KAgGeCl6 [F-43m] by r2SCAN meta-GGA => frequency of the lowest Γ-point optical mode (negative values denote imaginary frequencies) -93.17 cm-1